{"formula": "In2SbBi", "sg": "No. 160", "case": "+0.8% isotropic strain within the (0001) plane", "xc": "DFT-PBEsol", "lattice constant a [angstrom]": 4.720, "unit-cell parameter c [angstrom]": 22.79, "ρ [g/cm3]": 6.349, "mean nearest-neighbour distance [angstrom]": 2.856, "shortest Bi–neighbor distance in the first coordination shell [angstrom]": 2.896, "maximum distance from Bi to its first-shell neighbors [angstrom]": 2.906}
{"formula": "zirconium vanadium carbide Zr3VC4", "sg": "No. 221", "xc": "DFT-r2SCAN", "lattice constant a [angstrom]": 4.597, "ρ [g/cm3]": 6.369, "mean nearest-neighbour distance [angstrom]": 2.299, "shortest Zr–neighbor distance in the first coordination shell [angstrom]": 2.299, "maximum distance from Zr to its first-shell neighbors [angstrom]": 2.299}
{"formula": "WSSe", "sg": "No. 187", "xc": "PBE+D3(BJ)", "lattice constant a [angstrom]": 3.212, "unit-cell parameter c [angstrom]": 12.45, "ρ [g/cm3]": 8.800, "mean nearest-neighbour distance [angstrom]": 2.472, "shortest Se–neighbor distance in the first coordination shell [angstrom]": 2.523, "maximum distance from Se to its first-shell neighbors [angstrom]": 2.523}
{"formula": "Si5CGe4", "sg": "No. 44", "case": "+0.5% isotropic strain within the (001) plane", "xc": "DFT-PBEsol", "lattice constant a [angstrom]": 3.751, "length of lattice vector b [angstrom]": 18.92, "unit-cell parameter c [angstrom]": 5.245, "ρ [g/cm3]": 3.951, "mean nearest-neighbour distance [angstrom]": 2.205, "shortest Si–neighbor distance in the first coordination shell [angstrom]": 1.912}